Simulation summary

## slab model of the orthorhombic Pca21 ZrO₂ (100) surface (free-standing, 6 cation layers), polar axis ∥ c, uncapped, 1×2 cell, Zr-site Ca doping in the first subsurface cation plane, 1 Ca and 1 O vacancy per 51 Å²
r2SCAN+rVV10 results
remark: not checked against measurements
mean effective coordination number of Ca: 5.7
mean bond length of Ca: 2.310 Å
mean Bader charge of Ca: 1.58 e
shortest distance from Ca to O vacancy: 2.05 Å
mean change in the bond vectors far from the dopants: 0.03 Å